First-principles data

When Ag at the coincidence interface of Ru(0001) with Si-terminated 3C-SiC(111) (one solute atom per 0.76 nm², matched at 4:3 surface cells, rotated by 30°, SiC strained by 1.4% and 1.4%) is calculated with r²SCAN (remark: this method missed its lab check; an idealized interface, with no sites tried inside the SiC), the Rice-Wang change in work of separation per solute atom, solute on the Ru fracture surface (negative if embrittling) is -0.73 eV and the areal change in interface separation energy caused by the solute, solute left on the Ru surface is -0.15 J/m².

When B in place of Si at the coincident-lattice interface between the Si-terminated (111) face of CoSi2 and the N-terminated (000-1) face of wurtzite AlN (area per solute 1.10 nm², supercell with 9:13 surface cells, rotation angle 13.9°, in-plane strains in AlN of 0.7% and 0.7%) is calculated with RPBE (remark: the same calculation in r2SCAN missed its lab check; an idealized interface, with no sites tried inside the AlN; the conductor would break within itself first; includes a transfer of charge that parted faces wouldn't have), the solute-induced change in the work of separation per solute atom in the Rice-Wang model, solute on the AlN side after fracture (negative = embrittling) is -2.59 eV.

We ran r²SCAN on bcc Mo Σ5 (310)[001] symmetrical tilt grain boundary with Y impurity (Γ = 1/0.78 atoms/nm²) (remark: only its sign was checked against measurements) and found that its Rice-Wang strengthening energy per solute atom (positive = strengthening, negative = embrittling), solute in its most stable site on either fracture surface is -2.46 eV and its ΔW_sep per unit area with the solute on its preferred fracture surface, at the most stable site is -0.50 J/m².

When nickel segregated at the Mo(110)∥Si-terminated 3C-SiC(111) coincidence interface (area per solute 0.84 nm², supercell with 6:5 surface cells, rotation angle 19.5°, in-plane strains in SiC of 2.3% and 0.2%) is calculated with r²SCAN (remark: this method missed its lab check; an idealized interface, with no sites tried inside the SiC; includes a transfer of charge that parted faces wouldn't have), the solute-induced change in the work of separation per solute atom in the Rice-Wang model, solute on the SiC side after fracture (negative = embrittling) is 0.11 eV and the ΔW_sep (solute on the SiC fracture surface) is 0.02 J/m².

We ran RPBE on Al substituting for Co at the coincidence interface of B20 CoSi(001) with Ti-terminated TiN(111) (area per solute 1.15 nm², supercell with 6:15 surface cells, rotation angle 0°, in-plane strains in TiN of 1.5% and -2.4%) (remark: the same calculation in r2SCAN missed its lab check; an idealized interface, with no sites tried inside the TiN; the interface was relaxed in a higher electronic state; the conductor would break within itself first) and found that its solute-induced change in the work of separation per solute atom in the Rice-Wang model, solute on the TiN side after fracture (negative = embrittling) is 1.03 eV.

We ran PBEsol on Cu in place of Si at the Pnma-NiSi(010)/TaN(0001) coincidence interface, the latter Ta-terminated and WC-type (area per solute 1.42 nm², supercell with 5:19 surface cells, rotation angle 7.4°, in-plane strains in TaN of 3.5% and -3%) (remark: the same calculation in r2SCAN missed its lab check; an idealized interface, with no sites tried inside the TaN; the conductor would break within itself first) and found that its solute-induced change in the work of separation per solute atom in the Rice-Wang model, solute on the NiSi side after fracture (negative = embrittling) is -0.32 eV.

We ran r²SCAN on the Ru_Ni substitutional defect at the (111) twin boundary in MnP-type NiSi (Γ = 1/1.14 atoms/nm²) (remark: not checked against measurements; the cut leaves faces that lie above the crystal's plain ones) and found that its Rice-Wang strengthening energy per solute atom (positive = strengthening, negative = embrittling), solute in its most stable site on either fracture surface is 0.23 eV, its ΔW_sep per unit area with the solute on its preferred fracture surface, at the most stable site is 0.03 J/m² and its free surface segregation energy E_seg (bulk NiSi substitutional reference, solute in its lowest-energy site on either fracture surface, exothermic negative) is -0.09 eV.

When Nb segregant at the Ti-terminated Cu(111)/TiN(111) coincidence interface (area per solute 0.66 nm², supercell with 4:3 surface cells, rotation angle 30°, in-plane strains in TiN of -2.4% and -2.4%) is calculated with RPBE (remark: the same calculation in r2SCAN missed its lab check; an idealized interface, with no sites tried inside the TiN; the conductor would break within itself first), the Rice-Wang change in work of separation per solute atom, solute on the Cu fracture surface (negative if embrittling) is 0.59 eV.

We ran r²SCAN on Ti at the coincidence-site interface formed by Cu(111) and wurtzite-type AlN(0001) with Al termination (area per solute 0.72 nm², supercell with 13:9 surface cells, rotation angle 13.9°, in-plane strains in AlN of -2.2% and -2.2%) (remark: this method missed its lab check; an idealized interface, with no sites tried inside the AlN; the conductor would break within itself first) and found that its Rice-Wang change in work of separation per solute atom, solute on the Cu fracture surface (negative if embrittling) is 0.14 eV and its areal change in interface separation energy caused by the solute, solute left on the Cu surface is 0.03 J/m².

We ran RPBE on Cl substituting for Sc at the coincidence interface of Al3Sc(111) with N-terminated wurtzite AlN(000-1) (one solute atom per 1.16 nm², matched at 4:13 surface cells, rotated by 13.9°, AlN strained by 3.2% and 3.2%) (remark: the same calculation in r2SCAN missed its lab check; an idealized interface, with no sites tried inside the AlN; a lower, rearranged form isn't counted; the conductor would break within itself first; the fracture surfaces are metastable) and found that its solute-induced change in the work of separation per solute atom in the Rice-Wang model, solute on the Al3Sc side after fracture (negative = embrittling) is -1.44 eV.

We ran r²SCAN on Sc-site Ta at the [001] symmetric tilt Σ5 (310) boundary in the L1₂ intermetallic Al3Sc (Γ = 1/1.06 atoms/nm²) (remark: not checked against measurements) and found that its Rice-Wang strengthening energy per solute atom (positive = strengthening, negative = embrittling), solute in its most stable site on either fracture surface is 0.16 eV, its ΔW_sep per unit area with the solute on its preferred fracture surface, at the most stable site is 0.02 J/m² and its free surface segregation energy E_seg (bulk Al3Sc substitutional reference, solute in its lowest-energy site on either fracture surface, exothermic negative) is -0.32 eV.

We ran PBEsol on Ru at the coincidence interface of Mo(110) with N-terminated WC-type TaN(0001) (one solute atom per 1.05 nm², matched at 15:14 surface cells, rotated by 0.4°, TaN strained by 1.4% and -0.7%) (remark: the same calculation in r2SCAN missed its lab check; an idealized interface, with no sites tried inside the TaN; the fracture surfaces are metastable) and found that its Rice-Wang change in work of separation per solute atom, solute on the Mo fracture surface (negative if embrittling) is -0.28 eV.

When Ag at the coincidence interface of Ir(111) with Ti-terminated TiN(111) (one solute atom per 1.02 nm², matched at 16:13 surface cells, rotated by 13.9°, TiN strained by 0.8% and 0.8%) is calculated with PBEsol (remark: the same calculation in r2SCAN missed its lab check; an idealized interface, with no sites tried inside the TiN; the conductor would break within itself first), the Rice-Wang change in work of separation per solute atom, solute on the Ir fracture surface (negative if embrittling) is -1.03 eV.

When interstitial H at the coincidence interface of Si-terminated NiSi2(111) with O-terminated α-quartz SiO2(0001) (one solute atom per 0.88 nm², matched at 7:4 surface cells, rotated by 19.1°, SiO2 strained by 2.4% and 2.4%) is calculated with r²SCAN (remark: this method missed its lab check; an idealized interface, with no sites tried inside the SiO2; the partner has distorted; the conductor would break within itself first; the bare oxygen-rich face may have a lower form), the solute-induced change in the work of separation per solute atom in the Rice-Wang model, solute on the NiSi2 side after fracture (negative = embrittling) is -0.40 eV and the ΔW_sep (solute on the NiSi2 fracture surface) is -0.07 J/m².

We ran PBEsol on Sb substituting for Si at the metastable form of the coincidence interface of Si-terminated NiSi2(111) with N-terminated TiN(111) (area per solute 0.88 nm², supercell with 7:12 surface cells, rotation angle 10.9°, in-plane strains in TiN of -2.8% and -2.8%) (remark: the same calculation in r2SCAN missed its lab check; an idealized interface, with no sites tried inside the TiN; the clean interface may be only metastable; the fracture surfaces are metastable; the conductor would break within itself first) and found that its solute-induced change in the work of separation per solute atom in the Rice-Wang model, solute on the TiN side after fracture (negative = embrittling) is -2.11 eV.

We ran PBEsol on Ru on the Ni site at the Σ11 (113)[1-10] symmetric tilt grain boundary in fluorite NiSi2 (Γ = 1/0.72 atoms/nm²) (remark: not checked against measurements; the cut leaves faces that lie above the crystal's plain ones) and found that its ΔW_sep per solute atom (Rice-Wang), as-cleaved solute site, negative for embrittlement is 0.90 eV.